Simulation summary

Compound & Space group & System & experiment & Theory & Remark & Result \\
\hline
nickel antimonide (Ni$_3$Sb) & Pm$\bar{3}$m & - & - & DFT-r2SCAN & - & D(E) averaged from about 0.2 eV below to about 0.2 eV above E$_F$ 0.843 states/eV per atom; average v$_F$ 2.791 10⁵ m/s \\
orthorhombic chromium monoboride & - & - & - & DFT-r2SCAN & - & D(E) averaged from about 0.2 eV below to about 0.2 eV above E$_F$ 0.604 states/eV per atom; average v$_F$ 3.608 10⁵ m/s \\
palladium manganese antimonide (PdMnSb) & F$\bar{4}$3m & lattice parameters set to NiMnSb values & unstrained PdMnSb (half-Heusler, F-43m): ordered moment 3.95 μB (for Mn, spin moment only, XMCD sum rules) & DFT (LDA) & - & D(E) averaged from about 0.2 eV below to about 0.2 eV above E$_F$ 0.320 states/eV per atom; average v$_F$ 6.786 10⁵ m/s; spin polarization near the Fermi level 27.22 %; max. atomic spin moment m$_s$ 3.445 μB \\
chromium tantalum sulfide (CrTaS$_4$) & P$\bar{6}$m2 & - & - & DFT-PBE & - & D(E) averaged from about 0.2 eV below to about 0.2 eV above E$_F$ 0.411 states/eV per atom \\
copper tin oxide (CuSnO$_2$) & P4mm & lattice parameters set to CdSnO$_2$ values & - & vdW-DF-cx & doubtful: it relaxed to a cell whose proportions differ from the given one's by over 8% & D(E) averaged from about 0.2 eV below to about 0.2 eV above E$_F$ 0.605 states/eV per atom; average v$_F$ 2.492 10⁵ m/s \\
niobium tungsten molybdenum sulfide (NbWMoS$_6$) & Cm & under biaxial strain of -3% in the (010) plane & - & r²SCAN+D3(BJ) & - & D(E) averaged from about 0.2 eV below to about 0.2 eV above E$_F$ 0.311 states/eV per atom; elastic strain energy 16.36 meV/atom; average in-plane normal stress (+ tensile, − compressive) -4.904 GPa \\
IrPt2PdSi4 & Pm & +3% uniaxial strain along [001], other dimensions held & - & DFT-PBE & - & D(E) averaged from about 0.2 eV below to about 0.2 eV above E$_F$ 0.272 states/eV per atom; elastic strain energy 11.51 meV/atom; uniaxial tensile stress (negative in compression) 7.853 GPa \\
palladium (Pd) & - & at a pressure of 4.5 GPa & - & revTPSS & - & D(E) averaged from about 0.2 eV below to about 0.2 eV above E$_F$ 2.037 states/eV per atom; average v$_F$ 3.072 10⁵ m/s \\
hafnium vanadium nitride (Hf$_2$VN$_3$) & I4/mmm & - & - & DFT-PBE & doubtful & D(E) averaged from about 0.2 eV below to about 0.2 eV above E$_F$ 0.442 states/eV per atom \\
Sb & P63/mmc & - & - & PBE+D3(BJ) & - & D(E) averaged from about 0.2 eV below to about 0.2 eV above E$_F$ 0.665 states/eV per atom; average v$_F$ 11.26 10⁵ m/s; E − E(R$\bar{3}$m) 218.0 meV/atom \\
intermetallic Co$_2$PtPd & Cmmm & uniaxially strained by +2% along [001], zero transverse strain & - & DFT-PBE & - & D(E) averaged from about 0.2 eV below to about 0.2 eV above E$_F$ 1.261 states/eV per atom; average v$_F$ 2.959 10⁵ m/s; spin polarization near the Fermi level -71.26 %; max. atomic spin moment m$_s$ 1.932 μB; uniaxial tensile stress (negative in compression) 6.751 GPa \\
tetragonal WSi2 & I4/mmm & -1% uniaxial strain along [001] & - & DFT-PBEsol & - & D(E) averaged from about 0.2 eV below to about 0.2 eV above E$_F$ 0.080 states/eV per atom; elastic strain energy 2.296 meV/atom; uniaxial tensile stress (negative in compression) -5.465 GPa \\
B11 TiCu & - & - & - & LDA (VWN) & - & D(E) averaged from about 0.2 eV below to about 0.2 eV above E$_F$ 0.621 states/eV per atom; average v$_F$ 3.669 10⁵ m/s \\
NbMoS4 & - & sheet, +3% uniaxial strain in its plane, at right angles to a shortest lattice vector & - & DFT-r2SCAN & - & D(E) averaged from about 0.2 eV below to about 0.2 eV above E$_F$ 0.434 states/eV per atom \\
intermetallic YbCrMnBi$_2$ & P3m1 & under biaxial strain of +3% in the (0001) plane & - & SCAN & 4f moments left out & D(E) averaged from about 0.2 eV below to about 0.2 eV above E$_F$ 0.461 states/eV per atom; spin polarization near the Fermi level -50.23 %; max. atomic spin moment m$_s$ 4.259 μB \\
ZrHfGe$_2$Si$_2$ & C2 & uniaxially strained by -2.25% along [001], zero transverse strain & - & WC & - & D(E) averaged from about 0.2 eV below to about 0.2 eV above E$_F$ 0.305 states/eV per atom \\
Pb$_2$SbVO$_6$ & Pmm2 & - & - & LAK & - & D(E) averaged from about 0.2 eV below to about 0.2 eV above E$_F$ 0.153 states/eV per atom; spin polarization near the Fermi level 46.34 %; max. atomic spin moment m$_s$ 0.975 μB \\
cobalt aluminide (CoAl) & P2$_1$3 & - & CoAl (B2, Pm-3m): Young's modulus 294 GPa & DFT-PBEsol & - & D(E) averaged from about 0.2 eV below to about 0.2 eV above E$_F$ 0.776 states/eV per atom; isotropic shear modulus μ (Hill approximation) 91.73 GPa; VRH-averaged elastic modulus E 235.0 GPa; elastic stiffness constant C$_{11}$ 315.5 GPa; elastic stiffness constant C$_{12}$ 110.1 GPa; elastic stiffness constant C$_{44}$ 85.08 GPa \\
Ge$_2$Au$_2$Te$_5$ & P$\bar{3}$m1 & - & - & DFT-PBE & doubtful & D(E) averaged from about 0.2 eV below to about 0.2 eV above E$_F$ 0.437 states/eV per atom \\
CoNi2Cu4 & Imm2 & +2.25% uniaxial strain along [010], other dimensions held & - & DFT-PBE & - & D(E) averaged from about 0.2 eV below to about 0.2 eV above E$_F$ 1.052 states/eV per atom; spin polarization near the Fermi level -59.49 %; max. atomic spin moment m$_s$ 1.654 μB; elastic strain energy 3.544 meV/atom; uniaxial tensile stress (negative in compression) 4.494 GPa \\
AlB2-type tantalum diboride & P6/mmm & - & - & DFT-r2SCAN & - & D(E) averaged from about 0.2 eV below to about 0.2 eV above E$_F$ 0.322 states/eV per atom; average v$_F$ 9.113 10⁵ m/s \\
HfNb2CN2 & Imm2 & -2.4% uniaxial strain along [010] & - & DFT-PBE & - & D(E) averaged from about 0.2 eV below to about 0.2 eV above E$_F$ 0.286 states/eV per atom \\
Sc$_2$TaSbN$_4$ & P$\bar{6}$m2 & - & - & DFT-PBE & - & D(E) averaged from about 0.2 eV below to about 0.2 eV above E$_F$ 0.220 states/eV per atom \\
scandium nickel oxide (ScNiO$_3$) & P4mm & - & - & PBE+D2 & - & D(E) averaged from about 0.2 eV below to about 0.2 eV above E$_F$ 0.292 states/eV per atom \\